First-principles data

Calculations on I substituting for Te in MoMgTeO6 [P2_12_12] with the study of a defect in HSE06 (with r2SCAN+rVV10's lattice and size correction) yield a dopant donor level below the conduction-band bottom, by HSE06 of 1.40 eV, a defect's acceptor level by HSE06, above the valence-band top of 2.90 eV and a defect's deepest level by HSE06, from the nearer band edge of 1.40 eV.

Calculations on F substituting for O in Bi2Ge3O9 [P6_3/m] with the study of a defect in HSE06 (with r2SCAN's lattice and size correction) yield a dopant donor level below the conduction-band bottom, by HSE06 of 1.53 eV, a defect's acceptor level by HSE06, above the valence-band top of 3.11 eV and a defect's deepest level by HSE06, from the nearer band edge of 1.53 eV.

With the study of a defect in HSE06 (with r2SCAN's lattice and size correction), we obtain for Tc substituting for Mo in Mo3Sc2O12 [P-42_1m] a dopant donor level below the conduction-band bottom, by HSE06 of 1.40 eV, a defect's acceptor level by HSE06, above the valence-band top of 4.00 eV and a defect's deepest level by HSE06, from the nearer band edge of 1.40 eV.

Calculations on Mg substituting for Li in AlLiGeSiN4 [I-4] with a hydrogen-like model (on r2SCAN's band mass) (remark: a hydrogen-like estimate) yield a dopant donor level below the conduction-band bottom, by HSE06 of 0.11 eV and a defect's deepest level by HSE06, from the nearer band edge of 0.11 eV.

Calculations on F substituting for O in NbO5As [P4/n] with the study of a defect in HSE06 (with r2SCAN's lattice and size correction) yield a dopant donor level below the conduction-band bottom, by HSE06 of 1.72 eV, a defect's acceptor level by HSE06, above the valence-band top of 3.33 eV and a defect's deepest level by HSE06, from the nearer band edge of 1.72 eV.

Calculations on Ga substituting for Zn in orthorhombic ZnSiN2 with a hydrogen-like model (on r2SCAN+rVV10's band mass) (remark: a hydrogen-like estimate) yield a dopant donor level below the conduction-band bottom, by HSE06 of 0.06 eV and a defect's deepest level by HSE06, from the nearer band edge of 0.06 eV.

Calculations on Zr on Sc's site in wolframite-type ScTaO4 [P2/c] with the study of a defect in HSE06 (in r2SCAN's lattice) yield a dopant donor level below the conduction-band bottom, by HSE06 of 0.50 eV, a defect's acceptor level by HSE06, above the valence-band top of 5.74 eV and a defect's deepest level by HSE06, from the nearer band edge of 0.50 eV.

Calculations on F substituting for O in W2Cs2O7 [P2_1/c] with the study of a defect in HSE06 (with r2SCAN's lattice and size correction) yield a dopant donor level below the conduction-band bottom, by HSE06 of 0.81 eV and a defect's deepest level by HSE06, from the nearer band edge of 0.81 eV.

Calculations on F on O's site in RbPb4(AsO4)3 [P63] with the study of a defect in HSE06 (on r2SCAN+rVV10's structures) yield a dopant donor level below the conduction-band bottom, by HSE06 of 2.08 eV, a defect's acceptor level by HSE06, above the valence-band top of 2.57 eV and a defect's deepest level by HSE06, from the nearer band edge of 2.08 eV.

With the study of a defect in HSE06 (on r2SCAN's structures), we obtain for F substituting for O in AlBiTeO6 [P312] a dopant donor level below the conduction-band bottom, by HSE06 of 1.59 eV, a defect's acceptor level by HSE06, above the valence-band top of 2.29 eV and a defect's deepest level by HSE06, from the nearer band edge of 1.59 eV.

With the study of a defect in HSE06 (with r2SCAN's lattice and size correction), we obtain for Al on Be's site in Be2GeSiN4 [Pc] a dopant donor level below the conduction-band bottom, by HSE06 of 1.21 eV, a defect's acceptor level by HSE06, above the valence-band top of 4.88 eV and a defect's deepest level by HSE06, from the nearer band edge of 1.21 eV.

With a hydrogen-like model (on r2SCAN's band mass), we obtain for F substituting for O in AlMgYGeO6 [C2/c] (remark: a hydrogen-like estimate) a dopant donor level below the conduction-band bottom, by HSE06 of 0.04 eV and a defect's deepest level by HSE06, from the nearer band edge of 0.04 eV.

With the study of a defect in HSE06 (with r2SCAN+rVV10's lattice and size correction), we obtain for F substituting for O in Zr12MgCaO26 [R-3] a dopant donor level below the conduction-band bottom, by HSE06 of 0.68 eV, a defect's acceptor level by HSE06, above the valence-band top of 4.79 eV and a defect's deepest level by HSE06, from the nearer band edge of 0.68 eV.

Calculations on F substituting for O in Zn2LiBO4 [Pc] with a hydrogen-like model (on r2SCAN's band mass) (remark: a hydrogen-like estimate) yield a dopant donor level below the conduction-band bottom, by HSE06 of 0.09 eV and a defect's deepest level by HSE06, from the nearer band edge of 0.09 eV.

Calculations on F substituting for O in Ga2CaSiO6 [P2_1/c] with the study of a defect in HSE06 (on r2SCAN's structures) yield a dopant donor level below the conduction-band bottom, by HSE06 of 0.70 eV, a defect's acceptor level by HSE06, above the valence-band top of 4.65 eV and a defect's deepest level by HSE06, from the nearer band edge of 0.70 eV.

Calculations on F on O's site in SeO2 [I4/m] with the study of a defect in HSE06 (with r2SCAN+rVV10's lattice and size correction) yield a dopant donor level below the conduction-band bottom, by HSE06 of 2.59 eV, a defect's acceptor level by HSE06, above the valence-band top of 2.91 eV and a defect's deepest level by HSE06, from the nearer band edge of 2.59 eV.

Calculations on F on O's site in SrTa2O6 [Pnma] with a hydrogen-like model (on r2SCAN's band mass) (remark: a hydrogen-like estimate) yield a dopant donor level below the conduction-band bottom, by HSE06 of 0.01 eV and a defect's deepest level by HSE06, from the nearer band edge of 0.01 eV.

Calculations on F substituting for O in SbO5As [P4_12_12] with the study of a defect in HSE06 (with r2SCAN's lattice and size correction) yield a dopant donor level below the conduction-band bottom, by HSE06 of 1.18 eV, a defect's acceptor level by HSE06, above the valence-band top of 2.86 eV and a defect's deepest level by HSE06, from the nearer band edge of 1.18 eV.

Calculations on F substituting for O in BeBa3O4 [R-3c] with the study of a defect in HSE06 (with r2SCAN's lattice and size correction) yield a dopant donor level below the conduction-band bottom, by HSE06 of 0.14 eV and a defect's deepest level by HSE06, from the nearer band edge of 0.14 eV.

Calculations on Al on Be's site in BiBeSiBO6 [Pca21] with the study of a defect in HSE06 (with r2SCAN+rVV10's lattice and size correction) yield a dopant donor level below the conduction-band bottom, by HSE06 of 0.74 eV, a defect's acceptor level by HSE06, above the valence-band top of 4.87 eV and a defect's deepest level by HSE06, from the nearer band edge of 0.74 eV.

Calculations on P substituting for Si in NaSi2N3 [Cmc2_1] with the study of a defect in HSE06 (with r2SCAN's lattice and size correction) yield a dopant donor level below the conduction-band bottom, by HSE06 of 1.57 eV, a defect's acceptor level by HSE06, above the valence-band top of 4.18 eV and a defect's deepest level by HSE06, from the nearer band edge of 1.57 eV.

With the study of a defect in HSE06 (with r2SCAN+rVV10's lattice and size correction), we obtain for F substituting for O in Re2V4Si4O25 [P-1] a dopant donor level below the conduction-band bottom, by HSE06 of 2.29 eV, a defect's acceptor level by HSE06, above the valence-band top of 4.93 eV and a defect's deepest level by HSE06, from the nearer band edge of 2.29 eV.

Calculations on F substituting for O in Be2CaSrO4 [Pc] with the study of a defect in HSE06 (with r2SCAN+rVV10's lattice and size correction) yield a dopant donor level below the conduction-band bottom, by HSE06 of 0.65 eV, a defect's acceptor level by HSE06, above the valence-band top of 5.93 eV and a defect's deepest level by HSE06, from the nearer band edge of 0.65 eV.